Calculated properties

We ran PBEsol on the (11-20) surface of Na2Nb2Se3S (P3m1) (7.0 Å film) and found that its ionisation energy is 3.50 eV.
When Ga2Y6SeS11 (No. 8) is calculated with HSE06, the formation energy is -1.94 eV/atom.
When the (11-20) surface of Sc4Ru2PdGa (R-3m) (9.1 Å film) is calculated with HSE06 (remark: doubtful: it includes the strain energy of another functional's geometry), the specific surface energy is 1.66 J m-2.
We ran HSE06 on the RuSr2KO5(010) surface (No. 71) (6.1 Å thick layer) (remark: not the ground state) and found that its computed energy band gap is 2.14 eV.
We ran r2SCAN on V2TaN (No. 12) and found that its DOS within ~0.2 eV of E_F is 0.507 states/eV per atom and its ⟨v_F⟩ is 3.475 10⁵ m/s.
When Ga5Zn3Sr2 (No. 115) is calculated with LDA (remark: doubtful), the DOS within ~0.4 eV of E_F is 0.318 states/eV per atom.
When a neutral Pt-on-Au antisite in Sr3Pt7Au2 (C2/m) (36-atom cell, from the pure elements) is calculated with r²SCAN+SOC (remark: doubtful: it includes the strain energy of another functional's geometry), the E_form is 0.00 eV.
We ran r²SCAN+rVV10 on the CuScSrTe3(010) surface (No. 11) (6.3 Å thick layer) and found that its computed energy band gap is 0.65 eV.
We ran r²SCAN+SOC on the GaPt2Mg4Si(11-20) surface (No. 187) (6.5 Å thick layer) and found that its DOS within ~0.2 eV of E_F is 0.449 states/eV per atom.
When a (0001) film of Li (about 15 Å thick, with Mg for the outermost Li) is calculated with TASK, the DOS within ~0.2 eV of E_F is 0.427 states/eV per atom.
We ran PBEsol on the Hg4CdSe3Te2(100) surface (No. 44) (8.9 Å thick layer) and found that its E_vac − E_CBM is 4.58 eV.
When a (100) thin film of CrP (thickness ≈ 9 Å, V substituted for the outermost Cr) is calculated with HSE06, the DOS within ~0.2 eV of E_F is 0.184 states/eV per atom, the degree of spin polarisation around E_F is -51.30 % and the highest spin moment of any atom is 2.143 μB.
We ran r2SCAN on Cd(Zn) (site 2 of 2) in Zn3NiZr4 (No. 123) (substituted fraction x = 1/12) and found that its DOS within ~0.4 eV of E_F is 0.762 states/eV per atom.
When neutral V(O) (3-fold site) in NbZr2LaO8 (No. 5) (24-atom cell, chemical potentials of the pure elements) is calculated with r2SCAN, the E_form is 5.66 eV.
When V2CdCaO7 (No. 5) is calculated with r²SCAN+D3(BJ), the maximum zone-centre phonon frequency ω_max of the modelled cell is 935.8 cm^-1 and the mixing enthalpy with respect to C2/m Ca2V2O7 and C2/m Cd2V2O7 is 2.097 meV atom⁻¹.
We ran PBEsol on Lu(Y) (site 2 of 2) in ScY2La3O9 (No. 8) (substituted fraction x = 1/4) and found that its computed largest spacing between adjacent energy levels near the Fermi level is 3.671 eV and its computed electronic gap between occupied and empty levels is 3.671 eV.
When Co4W3NbGe4 (No. 6) is calculated with r2SCAN, the DOS within ~0.4 eV of E_F is 0.636 states/eV per atom.
We ran HISS on the SmNaTe2(11-20) surface (No. 166) (4.5 Å thick layer) and found that its total magnetic moment per atom is 1.25 μ_B/atom.
When Ta3Nb5N8 (P-6m2) is calculated with PBEsol, the formation energy is -1.29 eV/atom.
We ran HISS on MoFePt14 (P4/mmm) and found that its DOS within ~0.4 eV of E_F is 0.488 states/eV per atom, its degree of spin polarisation around E_F is -25.97 % and its highest spin moment of any atom is 3.877 μB.
We ran PBEsol on B substituting for C (site 1 of 8) in Zr3NbSi4C8 (Pm) (1 in 16) and found that its substitution energy E_sub is 0.90 eV.
We ran PET-OMat-S+D3(BJ) (machine-learned potential) on Ga5N3As2 (No. 5) and found that its formation energy is -0.29 eV/atom.
When W(Zr) in AlB2-type ZrB2 (substituted fraction x = 1/8) is calculated with PBEsol, the substitution energy E_sub is 2.60 eV.
We ran PET-MAD-S 1.6 (machine-learned potential) on AuCa2Sr (No. 99) and found that its modulus of rigidity (Hill average) is 15.37 GPa, its modulus of elasticity (Hill average) is 38.64 GPa, its C11 is 57.44 GPa, its C12 is 10.07 GPa, its C13 is 16.11 GPa and its C33 is 40.33 GPa.
When neutral V(Si) (site 2 of 5) in ordered Ge0.2Si0.8 (No. 119) (supercell of 50 atoms, under silicon-rich conditions) is calculated with PBEsol (remark: doubtful), the E_form is 3.58 eV.
When WNb2CN2 (No. 187) is calculated with optB88-vdW, the DOS within ~0.4 eV of E_F is 0.255 states/eV per atom.
When neutral Pd(Ga) in GaPdRh (No. 107) (27-atom cell, chemical potentials of the pure elements) is calculated with PET-MAD-S 1.6 (machine-learned potential), the E_form is 1.84 eV.
When Ru2BaO8 (No. 12) is calculated with PBEsol (remark: without LO-TO splitting), the highest phonon wavenumber at q = 0 (without LO–TO splitting) is 899 cm^-1.
We ran r2SCAN on P(Te) (site 2 of 2) in Sn6S2SeTe3 (No. 12) (substituted fraction x = 1/9) (remark: doubtful: the cells may differ in a second way, such as a distortion that only some of them made, so their differences needn't come from the stated change) and found that its substitution energy E_sub is 0.53 eV.
When Be2Cd5ZnS4Te4 (No. 8) is calculated with HSE06, the volume per atom is 26.2 Å3/atom.
We ran PBEsol on the CdMgSSe(11-20) surface (No. 156) (10.4 Å thick layer) and found that its ionisation energy is 6.17 eV.
We ran PET-OMat-S (machine-learned potential) on neutral In(Sb) (site 4 of 4) in AlIn5As2Sb4 (No. 25) (24-atom cell, chemical potentials of the pure elements) (remark: doubtful) and found that its E_form is 0.06 eV.